Calculated properties

O_3≡Si• defect near the SiO2/Si(001) interface (model 2), 2.6 Å into the amorphous SiO2 from interface 1, total charge 0, reaction: Si-H + H2O → Si-OH + H2
functional: RPBE + transition-state theory with a kT/h prefactor
remark: one path at one site in one model; not checked against measurements
log10 of the ZPE-corrected forward rate constant in s⁻¹ at 125 °C: -12.7
log10 of the ZPE-corrected forward rate constant in s⁻¹ at 400 °C: -2.0